1. BaRh12B6 [R-3m]: DFT (r2SCAN) CIELAB lightness 80, a* coordinate in CIELAB color space 1, CIE b* 1, CIELAB chroma C* 1
2. monoclinic SnGe2F6 [C2/c]: r²SCAN+rVV10 shear modulus μ 5.2 GPa, E-modulus 14.0 GPa, Poisson's ratio 0.34, density 4.38 g/cc, bulk modulus 12.9 GPa, universal anisotropy index A^U 8.1
3. trigonal TlMnInF6 (thallium manganese indium fluoride) [P-31c]: r²SCAN+U zz component of the Tl electric-field-gradient tensor in its principal axis system -2.98 ×10²¹ V/m², electric field gradient asymmetry η at the thallium nucleus 0.00, zz component of the Mn electric-field-gradient tensor in its principal axis system 1.64 ×10²¹ V/m², electric field gradient asymmetry η at the manganese nucleus 0.00, absolute value of eQV_zz/h at the manganese nucleus 13.1 MHz, position of the highest-frequency peak in the manganese NQR spectrum 3.93 MHz
4. orthorhombic Cu2MgSiSe2S2 [Fmm2]: DFT (r2SCAN) electron occupation of the 3d subshell per copper atom 9.8, occupied Cu 3d band centre relative to the VBM -1.70 eV, electron occupation of the 3p subshell per silicon atom 2.2, electron occupation of the 4p subshell per selenium atom 4.9, occupied Se 4p band centre relative to the VBM -3.58 eV, electron occupation of the 3p subshell per sulfur atom 4.9
5. tetragonal Sc-Cu-Ga compound Sc3Cu2Ga [P4/mmm]: DFT (r2SCAN) electron occupation of the 3d subshell per scandium atom 1.9, DOS-weighted average of E − EF over occupied Sc 3d states -1.92 eV, electron occupation of the 3d subshell per copper atom 9.7, DOS-weighted average of E − EF over occupied Cu 3d states -3.37 eV, electron occupation of the 4s subshell per gallium atom 1.2, DOS-weighted average of E − EF over occupied Ga 4s states -6.59 eV
6. rhombohedral Nb2CSb2 [R-3m]: r²SCAN+rVV10 density of electronic states at εF 0.45 per eV per atom
7. C2H8Br2N4S2Se [P21/c]: r²SCAN+rVV10 electron occupation of the 2p subshell per carbon atom 1.9, occupied C 2p band centre relative to the VBM -6.42 eV, electron occupation of the 1s subshell per hydrogen atom 0.5, occupied H 1s band centre relative to the VBM -8.03 eV, electron occupation of the 2p subshell per nitrogen atom 4.0, occupied N 2p band centre relative to the VBM -6.04 eV
8. Pu4C2Cl5 [Immm]: DFT (r2SCAN) atomic volume 22 Å^3/atom
9. cubic PuGeF6 [Fm-3m]: DFT (r2SCAN) Pu–F nearest-neighbor distance 2.17 Å, Ge–F nearest-neighbor distance 2.20 Å
10. monoclinic La8Au2C (lanthanum gold carbide) [C2/m]: DFT (r2SCAN) Fermi-level density of states g(EF) in the presence of SOC 0.91 per eV per atom
11. Sc2RhPd [P4/mmm]: DFT (r2SCAN) formation energy from the elements -1.0 eV/atom
12. rhombohedral Yb-Fe-Al compound Yb2FeAl3 [R-3m]: DFT (r2SCAN) m(Yb) -0.04 Bohr magnetons, m(Fe) 2.85 Bohr magnetons, m(Al) -0.04 Bohr magnetons
13. triclinic InCr5S8 (indium chromium sulfide) [P1]: DFT (r2SCAN) E_above_hull 0.0 meV per atom, crystal binding energy relative to isolated atoms 4.09 eV/atom, density 4.07 g/cc
14. rhombohedral Cs2LiAu3F12 (cesium lithium gold fluoride) [R-3]: DFT (r2SCAN) calculated SOC-corrected minimum direct gap 2.87 eV
15. monoclinic ZnTi(BO3)2 [P21/c]: hybrid DFT (HSE06) calculated energy gap 4.4 eV
16. monoclinic TaSbSe4 [C2/m]: r²SCAN+rVV10 ε2^inter(0.5 eV) 7.3, ε2^inter(0.75 eV) 11, ε2^inter(1 eV) 17, ε2^inter(1.25 eV) 23, ε2^inter(1.5 eV) 17, ε2^inter(2 eV) 8.0